DFT results

compound; system; theory; remark; result
neutral F atom interacting with a neutral Sc atom in vacuum; lowest electronic state found, head-on collision, by centre-of-mass energy; scalar-relativistic Hartree-Fock; not checked against measurements; "turning-point distance for a collision energy of 1 eV 1.381 Å; turning-point distance for a collision energy of 3 eV 1.327 Å; turning-point distance for a collision energy of 10 eV 1.200 Å; turning-point distance for a collision energy of 30 eV 1.006 Å; turning-point distance for a collision energy of 100 eV 0.765 Å; turning-point distance for a collision energy of 300 eV 0.574 Å"
neutral F atom interacting with a neutral Kr atom in vacuum; lowest electronic state found, head-on collision, by centre-of-mass energy; scalar-relativistic LDA; not checked against measurements; "turning-point distance for a collision energy of 1 eV 1.669 Å; turning-point distance for a collision energy of 3 eV 1.535 Å; turning-point distance for a collision energy of 10 eV 1.313 Å; turning-point distance for a collision energy of 30 eV 1.088 Å; turning-point distance for a collision energy of 100 eV 0.857 Å; turning-point distance for a collision energy of 300 eV 0.651 Å"
an isolated pair of neutral Ti and Br atoms; lowest electronic state found, head-on collision, by centre-of-mass energy; scalar-relativistic MP2; not checked against measurements; turning-point distance for a collision energy of 1000 eV 0.546 Å
neutral Ti atom interacting with a neutral Ta atom in vacuum; lowest electronic state found, head-on collision, by centre-of-mass energy; scalar-relativistic ωB97M-V; "not checked against measurements; lacks spin-orbit coupling, which matters here"; "turning-point distance for a collision energy of 1 eV 1.703 Å; turning-point distance for a collision energy of 3 eV 1.620 Å; turning-point distance for a collision energy of 10 eV 1.472 Å; turning-point distance for a collision energy of 30 eV 1.286 Å; turning-point distance for a collision energy of 100 eV 1.051 Å"
neutral Pt atom interacting with a neutral Pb atom in vacuum; lowest electronic state found, head-on collision, by centre-of-mass energy; scalar-relativistic PBE0; not checked against measurements; "turning-point distance for a collision energy of 300 eV 1.057 Å; turning-point distance for a collision energy of 1000 eV 0.802 Å; turning-point distance for a collision energy of 3000 eV 0.602 Å"
neutral Tc atom interacting with a neutral Rh atom in vacuum; lowest electronic state found, head-on collision, by centre-of-mass energy; scalar-relativistic LDA; not checked against measurements; "turning-point distance for a collision energy of 1000 eV 0.685 Å; turning-point distance for a collision energy of 3000 eV 0.4868 Å"
neutral O atom interacting with a neutral Sn atom in vacuum; lowest electronic state found, head-on collision, by centre-of-mass energy; scalar-relativistic PBE0; not checked against measurements; "turning-point distance for a collision energy of 1000 eV 0.467 Å; turning-point distance for a collision energy of 3000 eV 0.3013 Å"
neutral Ru atom interacting with a neutral Os atom in vacuum; lowest electronic state found, head-on collision, by centre-of-mass energy; scalar-relativistic PBE0; "not checked against measurements; lacks spin-orbit coupling, which matters here"; "turning-point distance for a collision energy of 1 eV 1.707 Å; turning-point distance for a collision energy of 3 eV 1.653 Å; turning-point distance for a collision energy of 10 eV 1.536 Å; turning-point distance for a collision energy of 30 eV 1.376 Å; turning-point distance for a collision energy of 100 eV 1.162 Å"
an isolated pair of neutral Cu and La atoms; lowest electronic state found, head-on collision, by centre-of-mass energy; scalar-relativistic PBE0; not checked against measurements; "turning-point distance for a collision energy of 1 eV 1.917 Å; turning-point distance for a collision energy of 3 eV 1.788 Å; turning-point distance for a collision energy of 10 eV 1.578 Å; turning-point distance for a collision energy of 30 eV 1.350 Å; turning-point distance for a collision energy of 100 eV 1.088 Å; turning-point distance for a collision energy of 300 eV 0.868 Å"
neutral Rh atom interacting with a neutral Ir atom in vacuum; lowest electronic state found, head-on collision, by centre-of-mass energy; scalar-relativistic LDA; "not checked against measurements; lacks spin-orbit coupling, which matters here"; "turning-point distance for a collision energy of 1 eV 1.690 Å; turning-point distance for a collision energy of 3 eV 1.649 Å; turning-point distance for a collision energy of 10 eV 1.545 Å; turning-point distance for a collision energy of 30 eV 1.387 Å; turning-point distance for a collision energy of 100 eV 1.170 Å"
neutral Zn atom interacting with a neutral W atom in vacuum; lowest electronic state found, head-on collision, by centre-of-mass energy; scalar-relativistic PBE0; not checked against measurements; "turning-point distance for a collision energy of 300 eV 0.872 Å; turning-point distance for a collision energy of 1000 eV 0.655 Å; turning-point distance for a collision energy of 3000 eV 0.4804 Å"
neutral As atom interacting with a neutral Hf atom in vacuum; lowest electronic state found, head-on collision, by centre-of-mass energy; scalar-relativistic ωB97M-V; "not checked against measurements; lacks spin-orbit coupling, which matters here"; "turning-point distance for a collision energy of 1 eV 1.850 Å; turning-point distance for a collision energy of 3 eV 1.779 Å; turning-point distance for a collision energy of 10 eV 1.624 Å; turning-point distance for a collision energy of 30 eV 1.409 Å; turning-point distance for a collision energy of 100 eV 1.135 Å"
neutral Cr atom interacting with a neutral Zn atom in vacuum; lowest electronic state found, head-on collision, by centre-of-mass energy; scalar-relativistic LDA; not checked against measurements; "turning-point distance for a collision energy of 1 eV 1.928 Å; turning-point distance for a collision energy of 3 eV 1.758 Å; turning-point distance for a collision energy of 10 eV 1.501 Å; turning-point distance for a collision energy of 30 eV 1.237 Å; turning-point distance for a collision energy of 100 eV 0.966 Å; turning-point distance for a collision energy of 300 eV 0.733 Å"
an isolated pair of neutral Ag and Os atoms; lowest electronic state found, head-on collision, by centre-of-mass energy; scalar-relativistic ωB97M-V; not checked against measurements; "turning-point distance for a collision energy of 300 eV 0.970 Å; turning-point distance for a collision energy of 1000 eV 0.737 Å; turning-point distance for a collision energy of 3000 eV 0.542 Å"
neutral S atom interacting with a neutral V atom in vacuum; lowest electronic state found, head-on collision, by centre-of-mass energy; scalar-relativistic r²SCAN; "not checked against measurements; r2SCAN's free V atom has a configuration that isn't the lowest in CCSD(T)"; "turning-point distance for a collision energy of 1 eV 1.557 Å; turning-point distance for a collision energy of 3 eV 1.503 Å; turning-point distance for a collision energy of 10 eV 1.371 Å; turning-point distance for a collision energy of 30 eV 1.172 Å; turning-point distance for a collision energy of 100 eV 0.914 Å"
neutral Na atom interacting with a neutral Cr atom in vacuum; lowest electronic state found, head-on collision, by centre-of-mass energy; scalar-relativistic ωB97M-V; not checked against measurements; "turning-point distance for a collision energy of 1000 eV 0.4123 Å; turning-point distance for a collision energy of 3000 eV 0.2616 Å"
neutral Br atom interacting with a neutral In atom in vacuum; lowest electronic state found, head-on collision, by centre-of-mass energy; scalar-relativistic PBE0; not checked against measurements; "turning-point distance for a collision energy of 1 eV 1.883 Å; turning-point distance for a collision energy of 3 eV 1.812 Å; turning-point distance for a collision energy of 10 eV 1.652 Å; turning-point distance for a collision energy of 30 eV 1.432 Å; turning-point distance for a collision energy of 100 eV 1.151 Å; turning-point distance for a collision energy of 300 eV 0.911 Å"
neutral Be atom interacting with a neutral Br atom in vacuum; lowest electronic state found, head-on collision, by centre-of-mass energy; scalar-relativistic ωB97M-V; not checked against measurements; "turning-point distance for a collision energy of 1000 eV 0.3262 Å; turning-point distance for a collision energy of 3000 eV 0.1929 Å"
neutral Kr atom interacting with a neutral Bi atom in vacuum; lowest electronic state found, head-on collision, by centre-of-mass energy; scalar-relativistic r²SCAN; not checked against measurements; "turning-point distance for a collision energy of 300 eV 0.985 Å; turning-point distance for a collision energy of 1000 eV 0.727 Å; turning-point distance for a collision energy of 3000 eV 0.526 Å"
an isolated pair of neutral Y and Ir atoms; lowest electronic state found, head-on collision, by centre-of-mass energy; scalar-relativistic r²SCAN; not checked against measurements; "turning-point distance for a collision energy of 300 eV 0.946 Å; turning-point distance for a collision energy of 1000 eV 0.711 Å; turning-point distance for a collision energy of 3000 eV 0.522 Å"
an isolated pair of neutral Li and Mo atoms; lowest electronic state found, head-on collision, by centre-of-mass energy; scalar-relativistic ωB97M-V; not checked against measurements; "turning-point distance for a collision energy of 1 eV 1.818 Å; turning-point distance for a collision energy of 3 eV 1.604 Å; turning-point distance for a collision energy of 10 eV 1.233 Å; turning-point distance for a collision energy of 30 eV 0.975 Å; turning-point distance for a collision energy of 100 eV 0.711 Å; turning-point distance for a collision energy of 300 eV 0.501 Å"
neutral Na atom interacting with a neutral Xe atom in vacuum; lowest electronic state found, head-on collision, by centre-of-mass energy; scalar-relativistic r²SCAN; not checked against measurements; "turning-point distance for a collision energy of 1 eV 2.447 Å; turning-point distance for a collision energy of 3 eV 2.102 Å; turning-point distance for a collision energy of 10 eV 1.726 Å; turning-point distance for a collision energy of 30 eV 1.367 Å; turning-point distance for a collision energy of 100 eV 1.019 Å; turning-point distance for a collision energy of 300 eV 0.772 Å"
neutral As atom interacting with a neutral Y atom in vacuum; lowest electronic state found, head-on collision, by centre-of-mass energy; scalar-relativistic PBE0; not checked against measurements; "turning-point distance for a collision energy of 1 eV 1.909 Å; turning-point distance for a collision energy of 3 eV 1.827 Å; turning-point distance for a collision energy of 10 eV 1.643 Å; turning-point distance for a collision energy of 30 eV 1.405 Å; turning-point distance for a collision energy of 100 eV 1.113 Å; turning-point distance for a collision energy of 300 eV 0.851 Å"
neutral Co atom interacting with a neutral La atom in vacuum; lowest electronic state found, head-on collision, by centre-of-mass energy; scalar-relativistic MP2; "not checked against measurements; less sure, as one determinant describes the pair poorly; far from CCSD(T), as second order isn't enough"; "turning-point distance for a collision energy of 1 eV 1.527 Å; turning-point distance for a collision energy of 3 eV 1.494 Å; turning-point distance for a collision energy of 10 eV 1.408 Å; turning-point distance for a collision energy of 30 eV 1.263 Å"
an isolated pair of neutral Cr and Zr atoms; lowest electronic state found, head-on collision, by centre-of-mass energy; scalar-relativistic ωB97M-V; not checked against measurements; "turning-point distance for a collision energy of 1000 eV 0.581 Å; turning-point distance for a collision energy of 3000 eV 0.4017 Å"
an isolated pair of neutral K and Os atoms; lowest electronic state found, head-on collision, by centre-of-mass energy; scalar-relativistic PBE0; not checked against measurements; "turning-point distance for a collision energy of 300 eV 0.843 Å; turning-point distance for a collision energy of 1000 eV 0.612 Å; turning-point distance for a collision energy of 3000 eV 0.4338 Å"
neutral O atom interacting with a neutral Ne atom in vacuum; lowest electronic state found, head-on collision, by centre-of-mass energy; scalar-relativistic LDA; not checked against measurements; "turning-point distance for a collision energy of 1000 eV 0.2795 Å; turning-point distance for a collision energy of 3000 eV 0.1552 Å"
an isolated pair of neutral S and La atoms; lowest electronic state found, head-on collision, by centre-of-mass energy; scalar-relativistic Hartree-Fock; not checked against measurements; "turning-point distance for a collision energy of 1 eV 1.884 Å; turning-point distance for a collision energy of 3 eV 1.814 Å; turning-point distance for a collision energy of 10 eV 1.655 Å; turning-point distance for a collision energy of 30 eV 1.435 Å; turning-point distance for a collision energy of 100 eV 1.139 Å; turning-point distance for a collision energy of 300 eV 0.847 Å"
an isolated pair of neutral Na and Ge atoms; lowest electronic state found, head-on collision, by centre-of-mass energy; scalar-relativistic CCSD(T); not checked against measurements; "turning-point distance for a collision energy of 1 eV 1.934 Å; turning-point distance for a collision energy of 3 eV 1.757 Å; turning-point distance for a collision energy of 10 eV 1.449 Å; turning-point distance for a collision energy of 30 eV 1.148 Å; turning-point distance for a collision energy of 100 eV 0.881 Å; turning-point distance for a collision energy of 300 eV 0.665 Å"
neutral Si atom interacting with a neutral Se atom in vacuum; lowest electronic state found, head-on collision, by centre-of-mass energy; scalar-relativistic ωB97M-V; not checked against measurements; "turning-point distance for a collision energy of 1 eV 1.570 Å; turning-point distance for a collision energy of 3 eV 1.524 Å; turning-point distance for a collision energy of 10 eV 1.409 Å; turning-point distance for a collision energy of 30 eV 1.226 Å; turning-point distance for a collision energy of 100 eV 0.950 Å; turning-point distance for a collision energy of 300 eV 0.711 Å"
neutral Si atom interacting with a neutral S atom in vacuum; lowest electronic state found, head-on collision, by centre-of-mass energy; scalar-relativistic MP2; not checked against measurements; "turning-point distance for a collision energy of 1 eV 1.462 Å; turning-point distance for a collision energy of 3 eV 1.422 Å; turning-point distance for a collision energy of 10 eV 1.320 Å; turning-point distance for a collision energy of 30 eV 1.151 Å; turning-point distance for a collision energy of 100 eV 0.874 Å; turning-point distance for a collision energy of 300 eV 0.624 Å"
neutral As atom interacting with a neutral W atom in vacuum; lowest electronic state found, head-on collision, by centre-of-mass energy; scalar-relativistic r²SCAN; "not checked against measurements; lacks spin-orbit coupling, which matters here"; "turning-point distance for a collision energy of 1 eV 1.790 Å; turning-point distance for a collision energy of 3 eV 1.728 Å; turning-point distance for a collision energy of 10 eV 1.594 Å; turning-point distance for a collision energy of 30 eV 1.402 Å; turning-point distance for a collision energy of 100 eV 1.138 Å"